r2SCAN+rVV10 gives the etch step *NH2 + *NH → *N + NH3(g) (NH3 forming from NH2 and a neighbouring NH; once the site has reacted with 3 HCl) on bare AlN(10-10) (0.93 nm² cell) a nitrogen-hydrogen distance in the transition-state geometry, for the bond that forms of 1.28 Å, a N-H separation at the saddle point (bond broken in the reaction) of 1.57 Å, a N-Al distance at the transition state, a bond that the reaction breaks, shorter of two of 2.00 Å, a N–Al distance at the saddle point, longer of two bonds broken by the reaction of 2.30 Å and a lower bound on the imaginary frequency of the first-order saddle point of 1304 cm⁻¹.

r2SCAN+rVV10 gives the reaction toluidine → C7H8N* + H* (by N-H scission; toluidine = p-toluidine) on W (110), bare (slab cell with a surface area of 1.13 nm²) a dTS(N–H) of the bond cleaved in the reaction of 1.38 Å and a lower bound on the saddle-point imaginary frequency of 1383 cm⁻¹.